formula	symmetry	method	remark	result
monoclinic Sc8Pt4Cu2ZnCd	No. 10	r2SCAN	-	theoretical density 8.344 g/cm³; average nearest-neighbor distance 2.806 angstrom; unit cell dimension a 8.072 angstrom; cell parameter along the b axis 4.670 angstrom; lattice parameter c 8.083 angstrom; interaxial angle β in the conventional cell 109.3 °
orthorhombic Pd4AuSnAs2	No. 71	PBEsol	-	theoretical density 11.03 g/cm³; average nearest-neighbor distance 2.606 angstrom; unit cell dimension a 3.319 angstrom; cell parameter along the b axis 5.749 angstrom; lattice parameter c 14.06 angstrom; average distance between Au and its 9 nearest neighbours 2.851 angstrom
monoclinic Ba2FeCu3Ga10	No. 8	PBEsol	-	theoretical density 6.970 g/cm³; average nearest-neighbor distance 2.511 angstrom; unit cell dimension a 10.84 angstrom; cell parameter along the b axis 7.035 angstrom; lattice parameter c 8.216 angstrom; interaxial angle β in the conventional cell 112.1 °
orthorhombic Mn2VCr3W2O16	No. 44	r2SCAN	not the ground state	theoretical density 6.312 g/cm³; average nearest-neighbor distance 1.904 angstrom; unit cell dimension a 6.402 angstrom; cell parameter along the b axis 6.496 angstrom; lattice parameter c 11.90 angstrom; average distance between Cr and its 6 nearest neighbours 1.973 angstrom